Simulation summary

WMoSi$_4$ (Cmmm, No. 65), (010) surface plane, 3.9 Å thick layer
functional: SevenNet-0 (machine-learned potential)
surface formation energy: 1.54 J m⁻²

TaNbMo$_3$ (R3m, No. 160), (11$\bar{2}$0) surface plane, 9.1 Å thick layer
functional: PET-OMat-S (machine-learned potential)
surface formation energy: 2.64 J m⁻²